DFT results

1. monoclinic HfO2 (space group P21/c), Ta on Hf's site next to Y on Hf's site, charge 0, atom: Y with 7 O at 2.16 to 2.33 Å, part of the defect: HSE06 ΔSCF on r2SCAN geometries (remark: such values missed their lab check, which had only other elements) core-level Y 3d binding-energy shift (relative to Y on Hf's site at charge -1) 0.31 eV